First-principles data

* In2Sc3P4N (Cm, no. 8): r²SCAN+D3(BJ) (remark: doubtful: the cell and its end members may not have kept one structure) energy of mixing from In2Sc3N5 and In2Sc3P5 in the C2/m structure 95.71 meV/atom